the isolated neutral Li–Cs diatomic system (zero of energy at infinitely separated atoms, lowest electronic state obtained) was studied in scalar-relativistic Hartree-Fock (remark: not checked against measurements), where its pair interaction energy at an interatomic distance of 0.1 Å equals 10939.1 eV, its pair interaction energy at an interatomic distance of 0.125 Å equals 7575.6 eV, its pair interaction energy at an interatomic distance of 0.15 Å equals 5549.2 eV, its pair interaction energy at an interatomic distance of 0.2 Å equals 3291.2 eV, its pair interaction energy at an interatomic distance of 0.25 Å equals 2086.4 eV and its pair interaction energy at an interatomic distance of 0.3 Å equals 1388.3 eV. the isolated neutral S–Y diatomic system (zero of energy at infinitely separated atoms, lowest electronic state obtained) was studied in scalar-relativistic LDA (remark: not checked against measurements), where its pair interaction energy at an interatomic distance of 1.1 Å equals 74.74 eV, its pair interaction energy at an interatomic distance of 1.2 Å equals 48.03 eV, its pair interaction energy at an interatomic distance of 1.3 Å equals 30.77 eV, its pair interaction energy at an interatomic distance of 1.4 Å equals 18.81 eV, its pair interaction energy at an interatomic distance of 1.5 Å equals 10.51 eV and its pair interaction energy at an interatomic distance of 1.6 Å equals 4.484 eV. an isolated pair of neutral Sc and Mo atoms (lowest electronic state found, relative to the separate atoms) was studied in scalar-relativistic MP2 (remark: not checked against measurements), where its pair interaction energy at an interatomic distance of 0.4 Å equals 2896.0 eV, its pair interaction energy at an interatomic distance of 0.45 Å equals 2075.1 eV, its pair interaction energy at an interatomic distance of 0.5 Å equals 1528.2 eV, its pair interaction energy at an interatomic distance of 0.6 Å equals 875.6 eV, its pair interaction energy at an interatomic distance of 0.7 Å equals 521.0 eV and its pair interaction energy at an interatomic distance of 0.8 Å equals 304.7 eV. Within scalar-relativistic MP2, the isolated neutral Sr–Bi diatomic system (zero of energy at infinitely separated atoms, lowest electronic state obtained) (remark: not checked against measurements; lacks spin-orbit coupling, which matters here; less sure, as one determinant describes the pair poorly) is found to have a pair interaction energy at an interatomic distance of 2.6 Å of 0.571 eV and a pair interaction energy at an interatomic distance of 2.8 Å of -0.056 eV. Within scalar-relativistic CCSD(T), the isolated neutral Ru–Pt diatomic system (zero of energy at infinitely separated atoms, lowest electronic state obtained) (remark: not checked against measurements; lacks spin-orbit coupling, which matters here) is found to have a pair interaction energy at an interatomic distance of 1.1 Å of 152.1 eV, a pair interaction energy at an interatomic distance of 1.2 Å of 92.83 eV, a pair interaction energy at an interatomic distance of 1.3 Å of 56.63 eV, a pair interaction energy at an interatomic distance of 1.4 Å of 34.03 eV, a pair interaction energy at an interatomic distance of 1.5 Å of 20.04 eV and a pair interaction energy at an interatomic distance of 1.6 Å of 11.14 eV. Within scalar-relativistic LDA, an isolated pair of neutral K and La atoms (lowest electronic state found, relative to the separate atoms) (remark: not checked against measurements) is found to have a pair interaction energy at an interatomic distance of 2 Å of 4.501 eV, a pair interaction energy at an interatomic distance of 2.2 Å of 1.819 eV, a pair interaction energy at an interatomic distance of 2.4 Å of 0.533 eV, a pair interaction energy at an interatomic distance of 2.6 Å of -0.075 eV, a pair interaction energy at an interatomic distance of 2.8 Å of -0.392 eV and a pair interaction energy at an interatomic distance of 3 Å of -0.578 eV. the isolated neutral Na–K diatomic system (zero of energy at infinitely separated atoms, lowest electronic state obtained) was studied in scalar-relativistic Hartree-Fock (remark: not checked against measurements), where its pair interaction energy at an interatomic distance of 0.4 Å equals 1013.4 eV, its pair interaction energy at an interatomic distance of 0.45 Å equals 756.7 eV, its pair interaction energy at an interatomic distance of 0.5 Å equals 558.9 eV, its pair interaction energy at an interatomic distance of 0.6 Å equals 316.8 eV, its pair interaction energy at an interatomic distance of 0.7 Å equals 193.2 eV and its pair interaction energy at an interatomic distance of 0.8 Å equals 126.3 eV. Within scalar-relativistic LDA, an isolated pair of neutral Zn and Cs atoms (lowest electronic state found, relative to the separate atoms) (remark: not checked against measurements) is found to have a pair interaction energy at an interatomic distance of 2.2 Å of 2.701 eV, a pair interaction energy at an interatomic distance of 2.4 Å of 1.567 eV, a pair interaction energy at an interatomic distance of 2.6 Å of 0.943 eV, a pair interaction energy at an interatomic distance of 2.8 Å of 0.473 eV, a pair interaction energy at an interatomic distance of 3 Å of 0.158 eV and a pair interaction energy at an interatomic distance of 3.25 Å of -0.059 eV. the isolated neutral Ni–Re diatomic system (zero of energy at infinitely separated atoms, lowest electronic state obtained) was studied in scalar-relativistic LDA (remark: not checked against measurements; lacks spin-orbit coupling, which matters here), where its pair interaction energy at an interatomic distance of 1 Å equals 135.6 eV, its pair interaction energy at an interatomic distance of 1.1 Å equals 79.72 eV, its pair interaction energy at an interatomic distance of 1.2 Å equals 46.35 eV, its pair interaction energy at an interatomic distance of 1.3 Å equals 26.34 eV, its pair interaction energy at an interatomic distance of 1.4 Å equals 14.31 eV and its pair interaction energy at an interatomic distance of 1.5 Å equals 6.752 eV. Within scalar-relativistic PBE0, the isolated neutral I–Cs diatomic system (zero of energy at infinitely separated atoms, lowest electronic state obtained) (remark: not checked against measurements) is found to have a pair interaction energy at an interatomic distance of 1.4 Å of 85.57 eV, a pair interaction energy at an interatomic distance of 1.5 Å of 61.77 eV, a pair interaction energy at an interatomic distance of 1.6 Å of 44.82 eV, a pair interaction energy at an interatomic distance of 1.8 Å of 23.50 eV, a pair interaction energy at an interatomic distance of 2 Å of 11.39 eV and a pair interaction energy at an interatomic distance of 2.2 Å of 4.383 eV. Within scalar-relativistic r²SCAN, an isolated pair of neutral V and Ir atoms (lowest electronic state found, relative to the separate atoms) (remark: not checked against measurements; r2SCAN's free V atom has a configuration that isn't the lowest in CCSD(T); lacks spin-orbit coupling, which matters here) is found to have a pair interaction energy at an interatomic distance of 1.6 Å of -0.063 eV and a pair interaction energy at an interatomic distance of 1.8 Å of -3.596 eV. Within scalar-relativistic Hartree-Fock, the isolated neutral Ni–Cu diatomic system (zero of energy at infinitely separated atoms, lowest electronic state obtained) (remark: not checked against measurements) is found to have a pair interaction energy at an interatomic distance of 0.6 Å of 651.5 eV, a pair interaction energy at an interatomic distance of 0.7 Å of 380.1 eV, a pair interaction energy at an interatomic distance of 0.8 Å of 230.8 eV, a pair interaction energy at an interatomic distance of 0.9 Å of 140.7 eV, a pair interaction energy at an interatomic distance of 1 Å of 87.06 eV and a pair interaction energy at an interatomic distance of 1.1 Å of 54.63 eV. an isolated pair of neutral F and Kr atoms (lowest electronic state found, relative to the separate atoms) was studied in scalar-relativistic r²SCAN (remark: not checked against measurements), where its pair interaction energy at an interatomic distance of 0.45 Å equals 912.6 eV, its pair interaction energy at an interatomic distance of 0.5 Å equals 679.0 eV, its pair interaction energy at an interatomic distance of 0.6 Å equals 397.0 eV, its pair interaction energy at an interatomic distance of 0.7 Å equals 235.6 eV, its pair interaction energy at an interatomic distance of 0.8 Å equals 138.3 eV and its pair interaction energy at an interatomic distance of 0.9 Å equals 81.62 eV. the isolated neutral Ga–Hg diatomic system (zero of energy at infinitely separated atoms, lowest electronic state obtained) was studied in scalar-relativistic ωB97M-V (remark: not checked against measurements), where its pair interaction energy at an interatomic distance of 2.4 Å equals 0.141 eV and its pair interaction energy at an interatomic distance of 2.6 Å equals -0.111 eV. Within scalar-relativistic LDA, the isolated neutral B–La diatomic system (zero of energy at infinitely separated atoms, lowest electronic state obtained) (remark: not checked against measurements) is found to have a pair interaction energy at an interatomic distance of 1 Å of 51.31 eV, a pair interaction energy at an interatomic distance of 1.1 Å of 31.04 eV, a pair interaction energy at an interatomic distance of 1.2 Å of 17.97 eV, a pair interaction energy at an interatomic distance of 1.3 Å of 9.817 eV, a pair interaction energy at an interatomic distance of 1.4 Å of 4.821 eV and a pair interaction energy at an interatomic distance of 1.5 Å of 1.632 eV. Within scalar-relativistic Hartree-Fock, the isolated neutral Cl–Mo diatomic system (zero of energy at infinitely separated atoms, lowest electronic state obtained) (remark: not checked against measurements) is found to have a pair interaction energy at an interatomic distance of 1.2 Å of 52.06 eV, a pair interaction energy at an interatomic distance of 1.3 Å of 34.47 eV, a pair interaction energy at an interatomic distance of 1.4 Å of 22.77 eV, a pair interaction energy at an interatomic distance of 1.5 Å of 14.65 eV, a pair interaction energy at an interatomic distance of 1.6 Å of 8.905 eV and a pair interaction energy at an interatomic distance of 1.8 Å of 2.053 eV. Within scalar-relativistic r²SCAN, the isolated neutral Ni–Os diatomic system (zero of energy at infinitely separated atoms, lowest electronic state obtained) (remark: not checked against measurements) is found to have a pair interaction energy at an interatomic distance of 0.8 Å of 410.0 eV and a pair interaction energy at an interatomic distance of 0.9 Å of 237.6 eV. Within scalar-relativistic r²SCAN, the isolated neutral Kr–Xe diatomic system (zero of energy at infinitely separated atoms, lowest electronic state obtained) (remark: this method missed its lab check on noble gases' repulsion below 80 eV) is found to have a pair interaction energy at an interatomic distance of 0.7 Å of 982.4 eV, a pair interaction energy at an interatomic distance of 0.8 Å of 601.9 eV, a pair interaction energy at an interatomic distance of 0.9 Å of 385.2 eV, a pair interaction energy at an interatomic distance of 1 Å of 258.6 eV, a pair interaction energy at an interatomic distance of 1.1 Å of 179.9 eV and a pair interaction energy at an interatomic distance of 1.2 Å of 127.8 eV. the Na + Na system (two neutral atoms in free space) (zero of energy at infinitely separated atoms, lowest electronic state obtained) was studied in scalar-relativistic LDA (remark: not checked against measurements), where its pair interaction energy at an interatomic distance of 0.35 Å equals 841.9 eV, its pair interaction energy at an interatomic distance of 0.4 Å equals 594.2 eV, its pair interaction energy at an interatomic distance of 0.45 Å equals 432.0 eV, its pair interaction energy at an interatomic distance of 0.5 Å equals 323.7 eV, its pair interaction energy at an interatomic distance of 0.6 Å equals 199.6 eV and its pair interaction energy at an interatomic distance of 0.7 Å equals 138.1 eV. the isolated neutral Al–Nb diatomic system (zero of energy at infinitely separated atoms, lowest electronic state obtained) was studied in scalar-relativistic r²SCAN (remark: not checked against measurements), where its pair interaction energy at an interatomic distance of 0.2 Å equals 9909.4 eV, its pair interaction energy at an interatomic distance of 0.25 Å equals 6092.3 eV, its pair interaction energy at an interatomic distance of 0.3 Å equals 3968.3 eV, its pair interaction energy at an interatomic distance of 0.35 Å equals 2728.8 eV, its pair interaction energy at an interatomic distance of 0.4 Å equals 1962.7 eV and its pair interaction energy at an interatomic distance of 0.45 Å equals 1445.3 eV. Within scalar-relativistic LDA, the isolated neutral Cl–Hg diatomic system (zero of energy at infinitely separated atoms, lowest electronic state obtained) (remark: not checked against measurements) is found to have a pair interaction energy at an interatomic distance of 0.7 Å of 638.1 eV, a pair interaction energy at an interatomic distance of 0.8 Å of 382.7 eV, a pair interaction energy at an interatomic distance of 0.9 Å of 233.7 eV, a pair interaction energy at an interatomic distance of 1 Å of 146.5 eV, a pair interaction energy at an interatomic distance of 1.1 Å of 93.81 eV and a pair interaction energy at an interatomic distance of 1.2 Å of 60.71 eV. the isolated neutral B–Mo diatomic system (zero of energy at infinitely separated atoms, lowest electronic state obtained) was studied in scalar-relativistic Hartree-Fock (remark: not checked against measurements), where its pair interaction energy at an interatomic distance of 0.9 Å equals 60.02 eV, its pair interaction energy at an interatomic distance of 1 Å equals 36.38 eV, its pair interaction energy at an interatomic distance of 1.1 Å equals 22.15 eV, its pair interaction energy at an interatomic distance of 1.2 Å equals 13.73 eV, its pair interaction energy at an interatomic distance of 1.3 Å equals 8.645 eV and its pair interaction energy at an interatomic distance of 1.4 Å equals 5.480 eV. the isolated neutral B–Pt diatomic system (zero of energy at infinitely separated atoms, lowest electronic state obtained) was studied in scalar-relativistic CCSD(T) (remark: not checked against measurements), where its pair interaction energy at an interatomic distance of 0.5 Å equals 613.1 eV, its pair interaction energy at an interatomic distance of 0.6 Å equals 345.6 eV and its pair interaction energy at an interatomic distance of 0.7 Å equals 201.4 eV. Within scalar-relativistic ωB97M-V, an isolated pair of neutral Rb and Mo atoms (lowest electronic state found, relative to the separate atoms) (remark: not checked against measurements) is found to have a pair interaction energy at an interatomic distance of 0.3 Å of 9620.9 eV, a pair interaction energy at an interatomic distance of 0.4 Å of 4533.6 eV, a pair interaction energy at an interatomic distance of 0.45 Å of 3279.5 eV, a pair interaction energy at an interatomic distance of 0.5 Å of 2339.8 eV, a pair interaction energy at an interatomic distance of 0.6 Å of 1278.3 eV and a pair interaction energy at an interatomic distance of 0.7 Å of 764.5 eV.